First-principles data

nitrided SiO2 on Si(001), Si dangling bond (backed by three Si) with added F (charge 0; 0.6 Å into the Si from the interface; nearest its centre are F at 0.8 Å, Si at 0.8 Å and Si at 2.7 Å) in a stack by PBEsol on HSE06 geometries (remark: atoms' shifts narrowly missed their lab check; one small model of the interface) => defect-induced Si 2p core-level binding-energy shift without final-state effects, for an individual atom 0.8 Å from the defect centre 0.78 eV, defect-induced Si 2p core-level binding-energy shift without final-state effects, for an individual atom 2.7 Å from the defect centre -0.04 eV, defect-induced initial-state Si 2p binding-energy shift averaged over 2 atoms 2.8 Å from the defect center -0.03 eV, defect-induced O 1s core-level binding-energy shift without final-state effects, for an individual atom 3.3 Å from the defect centre -0.04 eV, defect-induced O 1s core-level binding-energy shift without final-state effects, for an individual atom 3.4 Å from the defect centre -0.13 eV, defect-induced N 1s core-level binding-energy shift without final-state effects, for an individual atom 3.5 Å from the defect centre 0.01 eV